DFT results

- Sr2Pd3CuGe4 (P-4m2): DFT-r2SCAN mean Bader charge (Sr) 1.41 e, mean Bader charge (Pd) -0.60 e, mean Bader charge (Cu) -0.10 e, mean Bader charge (Ge) -0.23 e
- FeCo10B3 (Fm-3m): DFT-r2SCAN mean Bader charge (Fe) 0.52 e, mean Bader charge (Co) 0.10 e, mean Bader charge (B) -0.52 e
- Y7Co2S2 (Imm2): DFT-r2SCAN mean Bader charge (Y) 1.21 e, mean Bader charge (Co) -2.57 e, mean Bader charge (S) -1.65 e
- MoPt9Zn2 (P4/mmm): DFT-r2SCAN mean Bader charge (Mo) 1.31 e, mean Bader charge (Pt) -0.32 e, mean Bader charge (Zn) 0.78 e
- PtCuAu2 (R3m): DFT-r2SCAN mean Bader charge (Pt) -0.23 e, mean Bader charge (Cu) 0.36 e, mean Bader charge (Au) -0.07 e
- Ca3SiO (Pnma): DFT-r2SCAN mean Bader charge (Ca) 1.37 e, mean Bader charge (Si) -2.55 e, mean Bader charge (O) -1.55 e
- Sc2AgSn (P4/mmm): DFT-r2SCAN mean Bader charge (Sc) 1.38 e, mean Bader charge (Ag) -1.26 e, mean Bader charge (Sn) -1.50 e
- Na2UGeO6 (P42/m): DFT-r2SCAN mean Bader charge (Na) 0.90 e, mean Bader charge (U) 3.05 e, mean Bader charge (Ge) 2.43 e, mean Bader charge (O) -1.21 e